DFT results

rutile tin dioxide, As-on-Sn substitution (AsSn), defect charge +1, conc. 1E20 cm-3, w/o free-carrier scattering, directional avg.
functional: PBEsol (partly with r²SCAN force constants) + T-matrix and Boltzmann transport
remark: the same calculation in r2SCAN missed its lab check on dopants that give free carriers; the defect's scattering is probably a little low
phonon thermal conductivity k_ph at 300 K for a Casimir length of 20 nm: 9.69 W/m-K
phonon thermal conductivity k_ph at 300 K for a Casimir length of 100 nm: 17.5 W/m-K
phonon thermal conductivity k_ph at 300 K for a Casimir length of 1000 nm: 26.7 W/m-K

zinc blende silicon carbide, Gd-on-Si substitution (GdSi), q = -1, without phonon-carrier scattering
functional: PBEsol (partly with r²SCAN force constants) + T-matrix and Boltzmann transport
remark: the same calculation in r2SCAN missed its lab check on dopants that give free carriers; the defect's scattering is probably a little low; rough, as it's largely extrapolated to long waves; from a small supercell, whose images affect the defect strongly
κ_L at 300 K with 1 × 10²¹ defects/cm³: 43.7 W/m-K